We ran PW91 on a (11-20)-oriented rhombohedral ordered In0.5Ga0.5P0.5Sb0.5 surface (#160) (6.3 Å thick film) and found that its ionization potential is 4.79 eV.
When the (10-10) surface of wurtzite MgSe (P63mc) (7.3 Å film) is calculated with HSE06@PBE, the ionization potential is 6.95 eV.
We ran HSE06@PBE on the (010) surface of Ga2AlAs3 (Cmc21) (10.4 Å film) and found that its ionization potential is 5.40 eV.
We ran DFT (PBEsol) on a (110)-oriented monoclinic Sb2AsS2 surface (#12) (3.7 Å thick film) and found that its ionization potential is 4.91 eV.
We ran rev-vdW-DF2 on a (100)-oriented monoclinic YSc4N5 surface (#12) (14.1 Å thick film) and found that its ionization potential is 4.11 eV.
When a (11-20)-oriented trigonal Al3NPAs surface (#156) (7.3 Å thick film) is calculated with HSEsol, the ionization potential is 5.77 eV.
When the (001) surface of TaNSe (P21/c) (11.2 Å film) is calculated with r2SCAN+rVV10, the ionization potential is 5.84 eV.
When a 2D form of MnPtSe3S is calculated with r2SCAN meta-GGA (remark: doubtful), the ionization potential is 5.91 eV.
When a sheet of Sn3SiS8 (C2/m) (1 layer) is calculated with PBE+D3(BJ), the ionization potential is 6.58 eV.
We ran DFT (PBE) on a (11-20)-oriented wurtzite mercury sulfide surface (#186) (4.2 Å thick film) and found that its ionization potential is 5.61 eV. As measured, HgS (phase not stated) has an ionisation energy of 5.9 eV (photoelectric threshold).
When the (11-20) surface of GaAlP2 (R3m) (7.7 Å film) is calculated with r2SCAN+D3(BJ), the ionization potential is 5.86 eV.
We ran PBE0@PBE on a (010)-oriented monoclinic ordered Ga0.25Al0.75As0.75Sb0.25 surface (#8) (4.1 Å thick film) and found that its ionization potential is 6.12 eV.
When a (101)-oriented tetragonal Hf2N2O surface (#139) (3.7 Å thick film) is calculated with HSE06@PBE, the ionization potential is 5.96 eV.
When a (111)-oriented diamond-cubic germanium surface (6.7-Å-thick slab passivated with hydrogen) is calculated with HSE03, the ionization potential is 4.92 eV.
We ran PBE+D3(BJ) on a 2D form of monoclinic BiSbS3 (#11) (number of layers: 1) and found that its ionization potential is 5.94 eV.
When the (11-20) surface of MgZnSSe (P3m1) (16.1 Å film) is calculated with DFT (PBE), the ionization potential is 5.98 eV.
When a (100)-oriented orthorhombic ordered Hf0.5Zr0.5O2 surface (#59) (7.1 Å thick film) is calculated with DFT (PBE), the ionization potential is 6.01 eV.
When a sheet of 2H-SnS2 (P-3m1) (4 layers) is calculated with HSE06@PBE, the ionization potential is 7.18 eV. Measurements on SnS2 (P-3m1) find an ionisation energy of 6.54 eV.
We ran DFT (PBE) on a (111)-oriented diamond cubic silicon surface (12.5-Å-thick slab passivated with hydrogen) and found that its ionization potential is 4.78 eV.
We ran rVV10 on a 2D form of hexagonal hafnium disulfide (HfS2) (#194) (2 layers thick) and found that its ionization potential is 6.74 eV.
When a (0001)-oriented alpha-quartz silica surface (5.5 Å thick film) is calculated with DFT (PBEsol), the ionization potential is 8.27 eV. Measurements on SiO2 (amorphous) find an ionisation energy of 9.4 eV.
When the (010) surface of Ga3AlSb4 (Cm) (4.3 Å film) is calculated with PBE+D4, the ionization potential is 4.87 eV.
When a (010)-oriented monoclinic GeSi2N4 surface (#11) (7.4 Å thick film) is calculated with DFT-LDA, the ionization potential is 6.07 eV.
When a (010)-oriented orthorhombic ordered Si0.5Ge0.5 surface (#44) (3.9-Å-thick slab passivated with hydrogen) is calculated with DFT (PBEsol), the ionization potential is 4.93 eV.